First-principles data

Sc3Zr2Sb3 (P63/mcm) | r²SCAN+rVV10 | net magnetic moment μ 0.00 μ_B/atom